Calculated properties

| Compound | Symmetry | Functional | Wavelength of the reflectance dip [nm] | dip reflectance [%] |
|---|---|---|---|---|
| Re6RhPt | P-6m2 | r2SCAN meta-GGA | 570 | 52 |
| Hf1 La1 Rh2 | P4/mmm, no. 123 | r2SCAN meta-GGA | 410 | 39 |
| Ga1 Zn1 Zr1 | P6_3/mmc, no. 194 | r2SCAN meta-GGA | 420 | 44 |
| Mg1 Pt3 Sr3 | Cmcm, no. 63 | r2SCAN meta-GGA | 480 | 33 |
| C1 O3 Ti3 | P2_1/m, no. 11 | r2SCAN meta-GGA | 460 | 19 |
| CaCoBN | P4/nmm | r2SCAN meta-GGA | 670 | 36 |
| Hf2TiAgC | P4/mmm | r2SCAN meta-GGA | 560 | 45 |
| Bi1 Ca2 F2 | I4/mmm, no. 139 | r2SCAN meta-GGA | 440 | 7 |
| As3 La2 Y1 | I4/mmm, no. 139 | r2SCAN+rVV10 | 520 | 32 |
| Mo1 Rh2 W1 | Pmm2, no. 25 | r2SCAN meta-GGA | 650 | 56 |
| Ba2 Ga6 Pd1 Ru1 | R-3m, no. 166 | r2SCAN meta-GGA | 660 | 48 |
| Co8PdS8 | Fm-3m | r2SCAN meta-GGA | 650 | 55 |